Calculated properties

DFT-PBEsol run on PdPt3Si8 [C2/m] finished: formation energy = -0.45 eV per atom
SevenNet-0 (machine-learned potential) run on Nb3Ni [Pm-3n] finished: formation energy = -0.03 eV per atom
DFT-PBEsol run on orthorhombic Pb2SSeSn2Te2 [No. 25] finished: formation energy = -0.38 eV per atom
DFT-HSE06 run on tetragonal Se4SiY5 [No. 87] (remark: doubtful: it includes the strain energy of another functional's geometry) finished: formation energy = -1.86 eV per atom